Simulation summary

| formula | space group | system | functional | calculated min. direct gap [eV] | lab value |
|---|---|---|---|---|---|
| SrBi2O4 | C2/m | -2% axial strain in the [001] direction | RS-DDH+SOC | 4.134 | - |
| delafossite AgGaO2 | R-3m | 10 GPa | HSE06 | 3.764 | AgGaO2 (β, Pna21) at ambient pressure: band gap 2.1 eV |